formula & space group & theory & volume [Å³ per atom] \\
\hline
ordered Mg$_{0.75}$Zn$_{0.25}$O & Pm$\bar{3}$m & PBEsol & 9.5 \\
ordered GaSb$_{0.25}$P$_{0.75}$ & P$\bar{4}$3m & PET-MAD-S 1.6 (machine-learned potential) & 22.2 \\